Computed values

compound & space group & method & remark & energy relative to the composition-weighted average of NaH and KH in their Fm-3m forms [meV atom⁻¹] \\
\hline
K3NaH4 & Pm-3m & MS2 & doubtful: it includes the strain energy of another functional's geometry & 39.57 \\